CsCl-type RuAl(110) under a thin melt-quenched SiC layer, layer of 44 atoms per nm², mean of 2 samples, 101 Å² surface cell by LAK + Boltzmann transport (remark: the same calculation in r2SCAN missed its lab check on pure metals; a learned potential made the layer) => diffuseness 1 - p of electron scattering (share of drift momentum lost, 0 if specular) 0.477, added resistivity times thickness per surface of a thick film (averaged over current directions) 5.22 μΩ cm nm, added resistivity times thickness per surface of a thick film (current along [001]) 1.84 μΩ cm nm, added resistivity times thickness per surface of a thick film (current along [1-10]) 8.62 μΩ cm nm
face-centred cubic iridium with a clean, flat (100) surface, surface cell area 118 Å² by LAK + Boltzmann transport (remark: the same calculation in r2SCAN missed its lab check) => diffuseness 1 - p of electron scattering (share of drift momentum lost, 0 if specular) 0.266, added resistivity times thickness per surface of a thick film 2.00 μΩ cm nm, diffuseness 1 - p of electron scattering (share of drift momentum lost, 0 if specular) (before relaxation) 0.286, added resistivity times thickness per surface of a thick film (if it were fully diffuse) 7.51 μΩ cm nm
P21/m AuAl(010) with 8.1 O atoms per nm², deposited at random and annealed, mean of 2 samples, 160 Å² surface cell, cell with β = 92° by r2SCAN + Boltzmann transport (remark: this method missed its lab check on pure metals; a wider cell would probably scatter more) => diffuseness 1 - p of electron scattering (share of drift momentum lost, 0 if specular) 0.692, added resistivity times thickness per surface of a thick film (averaged over current directions) 14.16 μΩ cm nm, added resistivity times thickness per surface of a thick film (current along [100]) 18.50 μΩ cm nm, added resistivity times thickness per surface of a thick film (current perpendicular to [100]) 9.84 μΩ cm nm
flat, clean (110) facet of CsCl-structured RuAl, primitive in-plane cell by LAK + Boltzmann transport (remark: the same calculation in r2SCAN missed its lab check on pure metals) => diffuseness 1 - p of electron scattering (share of drift momentum lost, 0 if specular) 0.407, added resistivity times thickness per surface of a thick film (averaged over current directions) 4.46 μΩ cm nm, added resistivity times thickness per surface of a thick film (current along [001]) 0.48 μΩ cm nm, added resistivity times thickness per surface of a thick film (current along [1-10]) 8.43 μΩ cm nm, diffuseness 1 - p of electron scattering (share of drift momentum lost, 0 if specular) (before relaxation) 0.408, added resistivity times thickness per surface of a thick film (if it were fully diffuse) 10.95 μΩ cm nm
bcc W(110) with one surface W vacancy per cell, 114 Å² surface cell by PBEsol+SOC + Boltzmann transport (remark: the same calculation in r2SCAN missed its lab check) => diffuseness 1 - p of electron scattering (share of drift momentum lost, 0 if specular) 0.457, added resistivity times thickness per surface of a thick film (averaged over current directions) 7.20 μΩ cm nm, added resistivity times thickness per surface of a thick film (current along [001]) 7.81 μΩ cm nm, added resistivity times thickness per surface of a thick film (current along [1-10]) 6.60 μΩ cm nm, diffuse-scattering cross-section per defect 44.3 Å², rise in resistivity times thickness over the clean surface's, scaled to one defect per nm² 6.98 μΩ cm nm
hcp Ru(10-10) dosed at random with C to 7.6 atoms/nm² and then annealed, mean of 2 samples, cut with its top layer 0.78 Å above the next, 92 Å² surface cell by PBEsol + Boltzmann transport (remark: the same calculation in r2SCAN missed its lab check) => diffuseness 1 - p of electron scattering (share of drift momentum lost, 0 if specular) 0.777, added resistivity times thickness per surface of a thick film (averaged over current directions) 5.27 μΩ cm nm, added resistivity times thickness per surface of a thick film (current along [1-210]) 6.96 μΩ cm nm, added resistivity times thickness per surface of a thick film (current along [0001]) 3.58 μΩ cm nm
Al-terminated θ-CuAl2(110) with one adsorbed F atom per cell, cut with its top layer 1.35 Å above the next (Al) layer, termination variant 1, 163 Å² surface cell by PBEsol + Boltzmann transport (remark: the same calculation in r2SCAN missed its lab check on pure metals) => diffuseness 1 - p of electron scattering (share of drift momentum lost, 0 if specular) 0.466, added resistivity times thickness per surface of a thick film (averaged over current directions) 5.82 μΩ cm nm, added resistivity times thickness per surface of a thick film (current along [001]) 5.05 μΩ cm nm, added resistivity times thickness per surface of a thick film (current along [1-10]) 6.60 μΩ cm nm, diffuse-scattering cross-section per defect 14.6 Å², rise in resistivity times thickness over the clean surface's, scaled to one defect per nm² 1.83 μΩ cm nm
CsCl-type NiAl(110) under a thin melt-quenched TaN layer, layer of 43 atoms per nm², mean of 2 samples, 93 Å² surface cell by PBEsol + Boltzmann transport (remark: the same calculation in r2SCAN missed its lab check on pure metals; a learned potential made the layer) => diffuseness 1 - p of electron scattering (share of drift momentum lost, 0 if specular) 1.014, added resistivity times thickness per surface of a thick film (averaged over current directions) 13.96 μΩ cm nm, added resistivity times thickness per surface of a thick film (current along [001]) 9.76 μΩ cm nm, added resistivity times thickness per surface of a thick film (current along [1-10]) 18.19 μΩ cm nm
body-centred cubic molybdenum (211) surface carrying one ruthenium adatom per surface cell, surface cell area 146 Å² by r2SCAN + Boltzmann transport (remark: this method missed its lab check) => diffuseness 1 - p of electron scattering (share of drift momentum lost, 0 if specular) 0.567, added resistivity times thickness per surface of a thick film (averaged over current directions) 6.50 μΩ cm nm, added resistivity times thickness per surface of a thick film (current along [1-1-1]) 5.87 μΩ cm nm, added resistivity times thickness per surface of a thick film (current along [01-1]) 7.13 μΩ cm nm, diffuse-scattering cross-section per defect 26.8 Å², rise in resistivity times thickness over the clean surface's, scaled to one defect per nm² 3.07 μΩ cm nm
hcp ruthenium (11-20) surface beneath a thin melt-quenched layer of SiC, 45 atoms/nm² layer, averaged over 2 samples, 80 Å² surface cell by r2SCAN + Boltzmann transport (remark: this method missed its lab check; a learned potential made the layer) => diffuseness 1 - p of electron scattering (share of drift momentum lost, 0 if specular) 0.843, added resistivity times thickness per surface of a thick film (averaged over current directions) 6.49 μΩ cm nm, added resistivity times thickness per surface of a thick film (current along [0001]) 3.51 μΩ cm nm, added resistivity times thickness per surface of a thick film (current along [1-100]) 9.47 μΩ cm nm
CsCl-type IrAl(110) with one surface Ir vacancy per cell, surface cell area 101 Å² by PBEsol+SOC + Boltzmann transport (remark: the same calculation in r2SCAN missed its lab check on pure metals; a wider cell would probably scatter more) => diffuseness 1 - p of electron scattering (share of drift momentum lost, 0 if specular) 0.382, added resistivity times thickness per surface of a thick film (averaged over current directions) 16.59 μΩ cm nm, added resistivity times thickness per surface of a thick film (current along [001]) 14.70 μΩ cm nm, added resistivity times thickness per surface of a thick film (current along [1-10]) 18.41 μΩ cm nm, diffuse-scattering cross-section per defect 19.1 Å², rise in resistivity times thickness over the clean surface's, scaled to one defect per nm² 8.30 μΩ cm nm
smooth, clean B20-CoSi(111) surface, Si-terminated, cleaved so that the top layer lies 0.24 Å above the next layer, (Co), 1×1 cell by r2SCAN + Boltzmann transport (remark: this method missed its lab check on pure metals; leaves out conduction by topological surface states; a lower electronic state was found but not used) => diffuseness 1 - p of electron scattering (share of drift momentum lost, 0 if specular) 0.490, added resistivity times thickness per surface of a thick film 110.42 μΩ cm nm, diffuseness 1 - p of electron scattering (share of drift momentum lost, 0 if specular) (before relaxation) 0.499, added resistivity times thickness per surface of a thick film (if it were fully diffuse) 225.39 μΩ cm nm
flat, uncovered (110) face of Hf₂Si in the CuAl₂ structure, ending in a layer of Hf atoms, cleaved so that the top layer lies 0.87 Å above the next layer, (Si), 1×1 cell by PBEsol+SOC + Boltzmann transport (remark: the same calculation in r2SCAN missed its lab check on pure metals) => diffuseness 1 - p of electron scattering (share of drift momentum lost, 0 if specular) 0.274, added resistivity times thickness per surface of a thick film (averaged over current directions) 8.74 μΩ cm nm, added resistivity times thickness per surface of a thick film (current along [001]) 5.32 μΩ cm nm, added resistivity times thickness per surface of a thick film (current along [1-10]) 12.13 μΩ cm nm, diffuseness 1 - p of electron scattering (share of drift momentum lost, 0 if specular) (before relaxation) 0.260, added resistivity times thickness per surface of a thick film (if it were fully diffuse) 31.90 μΩ cm nm
(100) face of face-centered cubic rhodium with a periodic array of hydrogen adatoms (one per primitive surface mesh), primitive in-plane cell by r2SCAN + Boltzmann transport (remark: this method missed its lab check; the layer's order was imposed; the layer has no moiré or disorder to scatter from) => diffuseness 1 - p of electron scattering (share of drift momentum lost, 0 if specular) 0.316, added resistivity times thickness per surface of a thick film 2.10 μΩ cm nm
C11b MoSi2(100) with a flat, clean surface, primitive in-plane cell by r2SCAN + Boltzmann transport (remark: this method missed its lab check on pure metals) => diffuseness 1 - p of electron scattering (share of drift momentum lost, 0 if specular) 0.035, added resistivity times thickness per surface of a thick film (averaged over current directions) 2.84 μΩ cm nm, added resistivity times thickness per surface of a thick film (current along [010]) 1.23 μΩ cm nm, added resistivity times thickness per surface of a thick film (current along [001]) 4.47 μΩ cm nm, diffuseness 1 - p of electron scattering (share of drift momentum lost, 0 if specular) (before relaxation) 0.049, added resistivity times thickness per surface of a thick film (if it were fully diffuse) 82.00 μΩ cm nm
fcc Al(111) surface with one S adatom per surface cell, surface cell area 111 Å² by r2SCAN + Boltzmann transport (remark: this method missed its lab check) => diffuseness 1 - p of electron scattering (share of drift momentum lost, 0 if specular) 0.624, added resistivity times thickness per surface of a thick film 5.91 μΩ cm nm, diffuse-scattering cross-section per defect 16.4 Å², rise in resistivity times thickness over the clean surface's, scaled to one defect per nm² 1.55 μΩ cm nm
fcc Cu(111) surface with one S adatom per surface cell, surface cell area 89 Å² by PBEsol + Boltzmann transport (remark: the same calculation in r2SCAN missed its lab check) => diffuseness 1 - p of electron scattering (share of drift momentum lost, 0 if specular) 0.447, added resistivity times thickness per surface of a thick film 5.17 μΩ cm nm, diffuse-scattering cross-section per defect 21.8 Å², rise in resistivity times thickness over the clean surface's, scaled to one defect per nm² 2.52 μΩ cm nm
Mo-terminated A15 Mo3Al(110) with a flat, clean surface, cleaved so that the top layer lies 0.87 Å above the next layer, (Al), 1×1 cell by PBEsol + Boltzmann transport (remark: the same calculation in r2SCAN missed its lab check on pure metals) => diffuseness 1 - p of electron scattering (share of drift momentum lost, 0 if specular) 0.199, added resistivity times thickness per surface of a thick film (averaged over current directions) 4.70 μΩ cm nm, added resistivity times thickness per surface of a thick film (current along [001]) 3.73 μΩ cm nm, added resistivity times thickness per surface of a thick film (current along [1-10]) 5.69 μΩ cm nm, diffuseness 1 - p of electron scattering (share of drift momentum lost, 0 if specular) (before relaxation) 0.189, added resistivity times thickness per surface of a thick film (if it were fully diffuse) 23.60 μΩ cm nm
C54 TiSi2(001) with one adsorbed Ta atom per cell, 157 Å² surface cell, with a the shortest axis and c the longest by LAK + Boltzmann transport (remark: the same calculation in r2SCAN missed its lab check on pure metals; the bare face reconstructs in this cell; includes a change of the whole surface's reconstruction) => diffuseness 1 - p of electron scattering (share of drift momentum lost, 0 if specular) 0.782, added resistivity times thickness per surface of a thick film (averaged over current directions) 12.80 μΩ cm nm, added resistivity times thickness per surface of a thick film (current along [100]) 14.13 μΩ cm nm, added resistivity times thickness per surface of a thick film (current along [010]) 11.44 μΩ cm nm, diffuse-scattering cross-section per defect 81.4 Å², rise in resistivity times thickness over the clean surface's, scaled to one defect per nm² 13.32 μΩ cm nm
flat, uncovered (001) face of PdSi in the MnP structure, ending in a layer of Si atoms, cleaved so that the top layer lies 0.73 Å above the next layer, (Pd), 1×1 cell by r2SCAN + Boltzmann transport (remark: this method missed its lab check on pure metals) => diffuseness 1 - p of electron scattering (share of drift momentum lost, 0 if specular) 0.216, added resistivity times thickness per surface of a thick film (averaged over current directions) 4.35 μΩ cm nm, added resistivity times thickness per surface of a thick film (current along [010]) 7.54 μΩ cm nm, added resistivity times thickness per surface of a thick film (current along [100]) 1.15 μΩ cm nm, diffuseness 1 - p of electron scattering (share of drift momentum lost, 0 if specular) (before relaxation) 0.209, added resistivity times thickness per surface of a thick film (if it were fully diffuse) 20.10 μΩ cm nm
flat, uncovered (111) face of RhAl in the CsCl structure, ending in a layer of Al atoms, primitive in-plane cell by r2SCAN + Boltzmann transport (remark: this method missed its lab check on pure metals) => diffuseness 1 - p of electron scattering (share of drift momentum lost, 0 if specular) 0.503, added resistivity times thickness per surface of a thick film 14.26 μΩ cm nm, diffuseness 1 - p of electron scattering (share of drift momentum lost, 0 if specular) (before relaxation) 0.502, added resistivity times thickness per surface of a thick film (if it were fully diffuse) 28.36 μΩ cm nm
flat, uncovered (210) face of NiAl in the CsCl structure, ending in a layer of Al atoms, primitive in-plane cell by PBEsol + Boltzmann transport (remark: the same calculation in r2SCAN missed its lab check on pure metals) => diffuseness 1 - p of electron scattering (share of drift momentum lost, 0 if specular) 0.807, added resistivity times thickness per surface of a thick film (averaged over current directions) 10.51 μΩ cm nm, added resistivity times thickness per surface of a thick film (current along [001]) 7.86 μΩ cm nm, added resistivity times thickness per surface of a thick film (current along [1-20]) 13.17 μΩ cm nm, diffuseness 1 - p of electron scattering (share of drift momentum lost, 0 if specular) (before relaxation) 0.812, added resistivity times thickness per surface of a thick film (if it were fully diffuse) 13.03 μΩ cm nm
L12 Al3Zr(111) with one adsorbed N atom per cell, 116 Å² surface cell by PBEsol + Boltzmann transport (remark: the same calculation in r2SCAN missed its lab check on pure metals; a wider cell would probably scatter more) => diffuseness 1 - p of electron scattering (share of drift momentum lost, 0 if specular) 0.605, added resistivity times thickness per surface of a thick film 10.43 μΩ cm nm, diffuse-scattering cross-section per defect 10.6 Å², rise in resistivity times thickness over the clean surface's, scaled to one defect per nm² 1.82 μΩ cm nm
Al-terminated θ-CuAl2(001) under a thin melt-quenched Al2O3 layer, 49 atoms/nm² layer, averaged over 2 samples, 144 Å² surface cell by LAK + Boltzmann transport (remark: the same calculation in r2SCAN missed its lab check on pure metals; a learned potential made the layer) => diffuseness 1 - p of electron scattering (share of drift momentum lost, 0 if specular) 0.732, added resistivity times thickness per surface of a thick film 14.81 μΩ cm nm
fcc Cu(111) with a thin melt-quenched Si₃N₄ overlayer, 47 atoms/nm² layer, averaged over 2 samples, 89 Å² surface cell by r2SCAN + Boltzmann transport (remark: this method missed its lab check; a learned potential made the layer) => diffuseness 1 - p of electron scattering (share of drift momentum lost, 0 if specular) 0.920, added resistivity times thickness per surface of a thick film 10.73 μΩ cm nm
bcc Mo(110) under a thin melt-quenched TaN layer, layer of 45 atoms per nm², mean of 2 samples, 112 Å² surface cell by LAK + Boltzmann transport (remark: the same calculation in r2SCAN missed its lab check; a learned potential made the layer) => diffuseness 1 - p of electron scattering (share of drift momentum lost, 0 if specular) 0.738, added resistivity times thickness per surface of a thick film (averaged over current directions) 8.03 μΩ cm nm, added resistivity times thickness per surface of a thick film (current along [001]) 9.46 μΩ cm nm, added resistivity times thickness per surface of a thick film (current along [1-10]) 6.60 μΩ cm nm
fluorite NiSi₂(111) slab with 15.9 O atoms per nm² placed at random on its Si-terminated surface and then annealed, averaged over 2 configurations, as-cleaved spacing of 0.78 Å between the top layer and the next (Ni) layer, 151 Å² surface cell by r2SCAN + Boltzmann transport (remark: this method missed its lab check on pure metals) => diffuseness 1 - p of electron scattering (share of drift momentum lost, 0 if specular) 0.734, added resistivity times thickness per surface of a thick film 22.25 μΩ cm nm
hcp Ru(0001) under a thin melt-quenched SiO2 layer, layer of 38 atoms per nm², mean of 2 samples, 101 Å² surface cell by r2SCAN + Boltzmann transport (remark: this method missed its lab check; a learned potential made the layer) => diffuseness 1 - p of electron scattering (share of drift momentum lost, 0 if specular) 0.493, added resistivity times thickness per surface of a thick film 3.53 μΩ cm nm
D022 Al3Hf(112) with one adsorbed O atom per cell, surface cell area 116 Å² by r2SCAN + Boltzmann transport (remark: this method missed its lab check on pure metals) => diffuseness 1 - p of electron scattering (share of drift momentum lost, 0 if specular) 0.806, added resistivity times thickness per surface of a thick film (averaged over current directions) 21.37 μΩ cm nm, added resistivity times thickness per surface of a thick film (current along [11-1]) 25.01 μΩ cm nm, added resistivity times thickness per surface of a thick film (current along [1-10]) 17.71 μΩ cm nm, diffuse-scattering cross-section per defect 11.8 Å², rise in resistivity times thickness over the clean surface's, scaled to one defect per nm² 3.12 μΩ cm nm
D513 Ni2Al3(11-20) roughened by a half-monolayer strip of its own atoms between two straight steps, steps spaced roughly 13.9 Å apart, supercell area A = 135 Å² by r2SCAN + Boltzmann transport (remark: this method missed its lab check on pure metals) => diffuseness 1 - p of electron scattering (share of drift momentum lost, 0 if specular) 0.362, added resistivity times thickness per surface of a thick film (averaged over current directions) 11.01 μΩ cm nm, added resistivity times thickness per surface of a thick film (current along [0001], parallel to the steps) 7.28 μΩ cm nm, added resistivity times thickness per surface of a thick film (current along [1-100], across the steps) 14.62 μΩ cm nm
C54 TiSi2(001) under a thin melt-quenched SiC layer, layer of 45 atoms per nm², mean of 2 samples, 157 Å² surface cell, with a the shortest axis and c the longest by LAK + Boltzmann transport (remark: the same calculation in r2SCAN missed its lab check on pure metals; a learned potential made the layer; the bare face reconstructs in this cell) => diffuseness 1 - p of electron scattering (share of drift momentum lost, 0 if specular) 0.795, added resistivity times thickness per surface of a thick film (averaged over current directions) 13.02 μΩ cm nm, added resistivity times thickness per surface of a thick film (current along [100]) 14.36 μΩ cm nm, added resistivity times thickness per surface of a thick film (current along [010]) 11.66 μΩ cm nm
D513 Cu2Al3(11-20) with one adsorbed O atom per cell, surface cell area 142 Å² by LAK + Boltzmann transport (remark: the same calculation in r2SCAN missed its lab check on pure metals; a wider cell would probably scatter more) => diffuseness 1 - p of electron scattering (share of drift momentum lost, 0 if specular) 0.461, added resistivity times thickness per surface of a thick film (averaged over current directions) 13.11 μΩ cm nm, added resistivity times thickness per surface of a thick film (current along [0001]) 17.17 μΩ cm nm, added resistivity times thickness per surface of a thick film (current along [1-100]) 8.97 μΩ cm nm, diffuse-scattering cross-section per defect 19.5 Å², rise in resistivity times thickness over the clean surface's, scaled to one defect per nm² 5.54 μΩ cm nm